Computed values

1. Li2IrCl6 (R-3): optPBE-vdW mean atomic volume 21 Å³ per atom
2. Sr₂Bi₂O₇ (strontium bismuth oxide) (Imma, #74), Ti_Bi (site 1 of 2), on 1 of 8 sublattice sites: hybrid DFT (HSE06) lattice constant a 7.707 Å, b lattice parameter 10.75 Å, lattice constant c 7.833 Å, mean dopant-site bond length (CN = 6) 1.989 Å, relative change in volume per atom -1.601 %
3. KFeAgF₆ (potassium iron silver fluoride) (C2, #5), neutral V_F (site 2 of 3), simulation box of 27 atoms: hybrid DFT (HSE06) theoretical largest energy gap near the Fermi level 2.003 eV, theoretical energy gap between occupied and unoccupied states 2.003 eV, total spin magnetic moment of the cell 13 μ_B, largest on-site spin moment 4.204 μ_B
4. NaC4N3 (P-1): HSEsol theoretical largest energy gap near the Fermi level 4.853 eV, theoretical energy gap between occupied and unoccupied states 4.853 eV
5. Y3GaS6 (Cmc21), Ge substituting for Ga, 1 in 4: r²SCAN+rVV10 total spin magnetic moment of the cell 1 μ_B, largest on-site spin moment 0.184 μ_B
6. Ge₃Si₆C (Imm2, #44), neutral Si_Ge (site 1 of 3), 50-site supercell, all Δμ = 0 relative to the elemental phases: BEEF-vdW (remark: doubtful: it includes the strain energy of another functional's geometry) formation energy -0.2 eV
7. GaB₃N₃P(112̄0) surface (P3m1, #156), thickness t = 7.2 Å: DFT (r2SCAN) electron affinity (EA) 3.8 eV
8. Mo₄NiCuAl₁₀ intermetallic (Pmmm, #47), neutral Mo_Al (next to 8 Al and 4 Mo), 32-site supercell, all Δμ = 0 relative to the elemental phases: DFT-PBEsol formation energy 1.3 eV
9. AgSbS2 (Pnma): hybrid DFT (HSE06) theoretical bandgap energy 2.0 eV; vs measured: AgSbS2 (phase not stated): band gap = 1.72 eV
10. CdInGaO₄ (cadmium indium gallium oxide) (Cm, #8), neutral V_O (next to 1 Cd, 1 Ga and 2 In), 28-site supercell, all Δμ = 0 relative to the elemental phases: BEEF-vdW (remark: doubtful: it includes the strain energy of another functional's geometry) formation energy 2.8 eV
11. Mg₄Zn₃CdS₈ (magnesium zinc cadmium sulfide) (P1, #1): hybrid DFT (HSE06) average distance d_avg from Zn to the 4 nearest atoms 2.374 Å
12. Ru₂Al₃ intermetallic (I4/mmm, #139), Pt_Al (next to 6 Al and 8 Ru), Pt doping level: 16.7%: DFT (r2SCAN) lattice constant a 3.094 Å, lattice constant c 14.44 Å, mean dopant-site bond length (CN = 14) 2.828 Å, relative change in volume per atom 2.224 %
13. ordered YSn₀.₇₅Si₁.₂₅ (C2, #5): DFT (r2SCAN) electronic density of states near the Fermi level (within about 0.4 eV) 0.380 states/eV per atom
14. HfCrRuAl intermetallic (F4̄3m, #216), (110) slab, thickness t = 19.8 Å: DFT (r2SCAN) magnetization M 0.8 μB/atom
15. W₂B₃ (tungsten boride) (Imm2, #44), (100) slab, thickness t = 7.6 Å: r²SCAN+SOC (remark: doubtful: it includes the strain energy of another functional's geometry) surface energy 3.5 J m⁻²
16. LaIrAl₆ intermetallic (P4/mmm, #123), neutral Ir_La, 32-site supercell, all Δμ = 0 relative to the elemental phases: SevenNet-l3i5 (machine-learned potential) formation energy 2.9 eV